Crystal; System; Functional; Remark; Interatomic distance across the newly formed Si–S bond in the relaxed product [angstrom]
methylated amorphous SiO2 (a model of SiOCH), with 2.8 Si-CH3 and 1.4 OH per nm²; reaction OH* + BuSH → SBu* + H2O (BuSH = butanethiol), 1.45 nm² cell; r2SCAN+rVV10; "one patch of a glass that a learned potential made; the slab may have a lower form"; 2.09